Compound	Space group	Functional	Result
rhombohedral InGaPSb	R3m, #160	PBE+D3(BJ)	density of states within about 0.2 eV of the Fermi energy 0.154 states/eV per atom; average electron speed at the Fermi level 3.743 10⁵ m/s
monoclinic PtPdGeSi	Pm, #6	PET-OMAD-S (machine-learned potential)	Hill-averaged shear modulus GH 54.98 GPa; Young's modulus (Voigt–Reuss–Hill average) 147.9 GPa